First-principles data

r2SCAN on HSE06 geometries run on HfSiO4 (hafnium silicate) in I4_1/amd, phosphorus–phosphorus complex (P(Si)–P(Si)), charge -1, spin 1/2, about C1 symmetry, nucleus: O with 1 P at 1.72 Å and 2 Hf at 2.11 to 2.12 Å, 1.72 Å from the atom with the most spin, the lower in isotropic coupling's size of 2 such (remark: this charge is never the stable one; in a test radical the isotropic part was over 25% off the all-electron value) finished: ¹⁷O isotropic hyperfine coupling constant = -48.7 MHz, ¹⁷O anisotropic HFCC A_aniso (A∥ = A_iso + 2A_aniso) = -13.9 MHz
r2SCAN on HSE06 geometries run on MgO (magnesium oxide), substitutional zirconium on the magnesium site, charge +1, spin 1/2, about D4h symmetry, nucleus: O with 5 Mg at 2.06 to 2.14 Å and 1 Zr at 2.18 Å, 2.18 Å from the atom with the most spin, mean of 4 alike (remark: in a test radical the isotropic part was over 25% off the all-electron value) finished: ¹⁷O isotropic hyperfine coupling constant = -6.32 MHz, ¹⁷O anisotropic HFCC A_aniso (A∥ = A_iso + 2A_aniso) = -6.84 MHz